Simulation summary

We ran DFT-r2SCAN on SrAg2O2 [P41212] and found that its energy of formation is -1.30 eV per atom. We ran r²SCAN+rVV10 on RuPt2 [P63/mmc, hexagonal] and found that its energy of formation is 0.04 eV per atom. When Cu28Be3Ge5 [Cm, monoclinic] is calculated with DFT-r2SCAN, the energy of formation is 0.02 eV per atom. When KMg2V4Si8O24 [C2/m] is calculated with DFT-r2SCAN, the energy of formation is -2.88 eV per atom. When Li4Cu2Zn7Al4Se16 [I-42m] is calculated with DFT-r2SCAN, the energy of formation is -0.92 eV per atom. We ran r²SCAN+rVV10 on Pd4InAl [Pmc21] and found that its energy of formation is -0.68 eV per atom. We ran DFT-r2SCAN on Ba2SbBr [R-3m, rhombohedral] and found that its energy of formation is -1.80 eV per atom. When Rb2CuI3 [Pnma] is calculated with DFT-r2SCAN, the energy of formation is -1.21 eV per atom. We ran r²SCAN+rVV10 on Ge3MoTe3O2F16 [P1] and found that its energy of formation is -2.27 eV per atom. When Pt2Bi3Br2 [R-3m, rhombohedral] is calculated with r²SCAN+D4, the energy of formation is -0.36 eV per atom. When Bi5GaGeSi5O21 [P1, triclinic] is calculated with B3LYP, the energy of formation is -2.12 eV per atom. When Li2Sr2AgAsTe2 [P63/mmc, hexagonal] is calculated with r²SCAN+rVV10, the energy of formation is -1.29 eV per atom.